Computed values

| compound | space group | case | functional | result | experiment |
|---|---|---|---|---|---|
| Zr6Pb2C5 | P-3m1, trigonal | - | r2SCAN | ρ_calc 8.05 g/cm³; energy relative to competing phases 44 meV atom⁻¹; atomization energy per atom 6.82 eV per atom; D(EF) 0.26 per eV per atom | - |
| KLa7Pt2Rh2Te6 | P-3m1, trigonal | - | r2SCAN+rVV10 | ρ_calc 7.14 g/cm³; energy relative to competing phases 28 meV atom⁻¹; atomization energy per atom 5.36 eV per atom; D(EF) 0.51 per eV per atom | - |
| La4O4SeS2 | Amm2 | - | r2SCAN | ρ_calc 5.60 g/cm³; energy relative to competing phases 2 meV atom⁻¹; atomization energy per atom 6.37 eV per atom | - |
| VAlSi10C12 | P-42m | - | r2SCAN | ρ_calc 3.30 g/cm³; atomization energy per atom 6.32 eV per atom | - |
| CsNiPd14BS2 | P1 | - | r2SCAN | ρ_calc 8.64 g/cm³; energy relative to competing phases 73 meV atom⁻¹; atomization energy per atom 4.16 eV per atom; D(EF) 0.78 per eV per atom | - |
| Co5Ga4Te2 | R-3m, rhombohedral | - | r2SCAN | ρ_calc 8.09 g/cm³; atomization energy per atom 3.72 eV per atom; D(EF) 0.436 per eV per atom | - |
| VO | Pmmn | - | r2SCAN+U | ρ_calc 5.55 g/cm³; energy relative to competing phases -13 meV atom⁻¹ | VO (Fm-3m): density 5.758 g/cm³ |
| silicon diselenide | I-42d, tetragonal | - | r2SCAN+rVV10 | ρ_calc 4.03 g/cm³; energy relative to competing phases -500 meV atom⁻¹; atomization energy per atom 3.91 eV per atom | SiSe2 (Ibam): density 3.65 g/cm³; SiSe2 (phase not stated): cohesive energy 3.61 eV per atom (heats of formation) |
| InTh5Te4 | P2/m, monoclinic | no spin | r2SCAN+rVV10 | ρ_calc 10.38 g/cm³; atomization energy per atom 5.46 eV per atom; D(EF) 0.62 per eV per atom | - |
| Sc6Ti20WC26 | Fm-3m, cubic | - | r2SCAN | ρ_calc 5.00 g/cm³; energy relative to competing phases 40 meV atom⁻¹; atomization energy per atom 6.96 eV per atom; D(EF) 0.12 per eV per atom | - |
| MnTi7O16 | P21/m, monoclinic | - | r2SCAN | ρ_calc 3.98 g/cm³; energy relative to competing phases 16 meV atom⁻¹; atomization energy per atom 6.54 eV per atom | - |
| Li3Al2SbTe2Br2 | I-4m2, tetragonal | - | r2SCAN+rVV10 | ρ_calc 3.69 g/cm³; energy relative to competing phases 22 meV atom⁻¹; atomization energy per atom 3.36 eV per atom | - |
| Ta2Fe3Si | P63/mmc, hexagonal | - | r2SCAN | ρ_calc 11.71 g/cm³; energy relative to competing phases -61 meV atom⁻¹; atomization energy per atom 6.14 eV per atom; D(EF) 0.98 per eV per atom | - |
| Mo3Pd25In4 | Pm-3m | - | r2SCAN | ρ_calc 11.51 g/cm³; energy relative to competing phases 35 meV atom⁻¹; atomization energy per atom 4.29 eV per atom; D(EF) 0.38 per eV per atom | - |
| YGaTe | P-3m1 | - | r2SCAN+rVV10 | ρ_calc 5.56 g/cm³; energy relative to competing phases 197 meV atom⁻¹; atomization energy per atom 4.30 eV per atom; D(EF) 0.24 per eV per atom | - |
| Th2SiC | R-3m, rhombohedral | - | r2SCAN+rVV10 | ρ_calc 9.11 g/cm³; energy relative to competing phases 129 meV atom⁻¹; atomization energy per atom 6.77 eV per atom; D(EF) 0.34 per eV per atom | - |
| ScCoNi | Imma | - | r2SCAN | ρ_calc 6.66 g/cm³; atomization energy per atom 4.82 eV per atom; D(EF) 0.724 per eV per atom | - |
| LiInF4 | Pbcn | - | r2SCAN | ρ_calc 4.75 g/cm³; energy relative to competing phases -23 meV atom⁻¹; atomization energy per atom 4.20 eV per atom | - |
| Ga8Al7Ge2SiAs14 | Fmm2, orthorhombic | - | r2SCAN | ρ_calc 4.49 g/cm³; energy relative to competing phases 33 meV atom⁻¹; atomization energy per atom 3.58 eV per atom; D(EF) 0.17 per eV per atom | - |
| ScIr2Si2 | I4/mmm | - | r2SCAN | ρ_calc 10.33 g/cm³; energy relative to competing phases -4 meV atom⁻¹; atomization energy per atom 6.58 eV per atom; D(EF) 0.38 per eV per atom | - |
| CsRh16Al12As4 | P4/mmm | - | r2SCAN | ρ_calc 7.10 g/cm³; energy relative to competing phases 89 meV atom⁻¹; atomization energy per atom 5.25 eV per atom; D(EF) 0.35 per eV per atom | - |
| MnCoAl2 | I4/mmm | - | r2SCAN | ρ_calc 5.56 g/cm³; energy relative to competing phases 80 meV atom⁻¹; atomization energy per atom 4.14 eV per atom; D(EF) 0.40 per eV per atom | - |
| LiAg3Ti2O6 | C2/m, monoclinic | - | vdW-DF-cx | ρ_calc 6.00 g/cm³; energy relative to competing phases -34 meV atom⁻¹ | - |
| vanadium diarsenide | C2/m, monoclinic | - | r2SCAN | ρ_calc 6.95 g/cm³; energy relative to competing phases 7 meV atom⁻¹; atomization energy per atom 3.90 eV per atom; D(EF) 0.13 per eV per atom | - |